DFT results

At the PET-OMat-S (machine-learned potential) level, Ag4TeSe3S2 (space group Cm) shows an average volume per atom of 21.3 A^3/atom.